Simulation summary

Compound  Case  Theory  Remark  Transition level above valence band of bixbyite In2O3 (+3/+2) [eV]  Transition level above valence band of bixbyite In2O3 (+2/0) [eV]  Transition level above valence band of bixbyite In2O3 (0/-1) [eV]
V_O–N complex near the a-Al2O3/bixbyite In2O3(001) interface  z = 1.2 Å into amorphous Al2O3, with z = 0 at interface 1  HISS  one site in one model; the same calculation in HSE06 missed its lab check  1.85  2.47  3.29